Computed values

When melt-quenched amorphous HfO2–Lu2O3–Al2O3 (84.4 mol% HfO2, 9.2 mol% Lu2O3, 6.4 mol% Al2O3) is calculated with r2SCAN+rVV10 (remark: a learned potential made the glass), the density is 8.878 g/cm3, the elastic modulus is 145 GPa, the average number of nearest neighbors per cation is 6.16, the bond length averaged over all bonds is 2.105 Å and the energy of formation is -3.69 eV per atom.
We ran r2SCAN with HSE06's shift on melt-quenched amorphous Ag10Ge12Sb18Se60 (at.%) (remark: a learned potential made the glass; this method failed a lab check: Tauc gap, between like materials) and found that its theoretical Tauc band gap is 1.39 eV.
When melt-quenched amorphous Ge16Si10Sb44S30 (at.%) is calculated with r2SCAN with HSE06's shift (remark: a learned potential made the glass), the optical constant n at 1550 nm is 4.142.
When melt-quenched amorphous Ta2O5–TiO2–HfO2 (25.8 mol% Ta2O5, 42.8 mol% TiO2, 31.4 mol% HfO2) is calculated with r2SCAN with HSE06's shift (remark: a learned potential made the glass), the theoretical Tauc band gap is 4.38 eV and the optical constant n at 633 nm is 2.207.
When melt-quenched amorphous GeO2–Nb2O5–Ta2O5–HfO2 (40 mol% GeO2, 17.3 mol% Nb2O5, 16 mol% Ta2O5, 26.7 mol% HfO2) is calculated with r2SCAN with HSE06's shift (remark: a learned potential made the glass), the theoretical Tauc band gap is 4.55 eV and the optical constant n at 633 nm is 1.985.
When amorphous C70B15N15 at 3.295 g/cm³ is calculated with r2SCAN+rVV10 (remark: a learned potential made the glass), the elastic modulus is 760 GPa, the mean coordination is 3.84, the bond length averaged over all bonds is 1.534 Å, the energy of formation is 0.340 eV per atom and the pressure (−Tr(σ)/3) is 16 GPa.
When melt-quenched amorphous As5Te10Se45S40 (at.%) is calculated with r2SCAN+rVV10 (remark: a learned potential made the glass), the density is 3.631 g/cm3, the elastic modulus is 12.4 GPa, the mean coordination is 2.09, the bond length averaged over all bonds is 2.312 Å and the energy of formation is 0.0953 eV per atom.
When melt-quenched amorphous TiO2–Nb2O5–Bi2O3 (70.1 mol% TiO2, 16.9 mol% Nb2O5, 13 mol% Bi2O3) is calculated with r2SCAN with HSE06's shift (remark: a learned potential made the glass), the theoretical Tauc band gap is 3.89 eV and the optical constant n at 633 nm is 2.373.
We ran r2SCAN with HSE06's shift on melt-quenched amorphous La2O3–HfO2–ZrO2–TeO2 (41.8 mol% La2O3, 44 mol% HfO2, 7.1 mol% ZrO2, 7.1 mol% TeO2) (remark: a learned potential made the glass) and found that its theoretical Tauc band gap is 4.89 eV and its optical constant n at 633 nm is 2.078.
We ran r2SCAN with HSE06's shift on melt-quenched amorphous Ge37Te50Se13 (at.%) (remark: a learned potential made the glass) and found that its optical constant n at 1550 nm is 4.231.
When amorphous Ge25Sb20Se33Te22 is calculated with r2SCAN with HSE06's shift (remark: a learned potential made the glass; this method failed a lab check: Tauc gap, between like materials), the theoretical Tauc band gap is 0.907 eV.
We ran r2SCAN meta-GGA on melt-quenched amorphous HfO2–Ta2O5 (81.7 mol% HfO2, 18.3 mol% Ta2O5) (remark: a learned potential made the glass) and found that its static relative permittivity is 19.5.
When amorphous Al54Mg36Si10 oxide is calculated with a learned potential, the density is 2.818 g/cm3, the number density (ρN) is 83.72 atoms/nm³ and the coordination number averaged over all cations is 4.431.
When melt-quenched amorphous As27Sb18S55 (at.%) is calculated with HSE06 hybrid DFT (remark: a learned potential made the glass), the theoretical E_gap (excl. tail states) is 2.43 eV.
When melt-quenched amorphous Ge47Te17Se36 (at.%) is calculated with r2SCAN with HSE06's shift (remark: a learned potential made the glass; this method failed a lab check: Tauc gap, between like materials), the theoretical Tauc band gap is 0.616 eV.
When melt-quenched amorphous In11Se89 (at.%) is calculated with r2SCAN with HSE06's shift (remark: a learned potential made the glass), the optical constant n at 1550 nm is 2.799.